First-principles data

ωB97X-D3(BJ) gives the prereaction complex for gas-phase formation of Ru(NH2NH)Cl3 and HCl from RuCl4 and N2H4 by protonolysis (S = 0) a H-Cl distance (bond that the reaction forms) of 2.61 Å and a H-Cl Mayer bond order (bond that the reaction forms) of 0.03.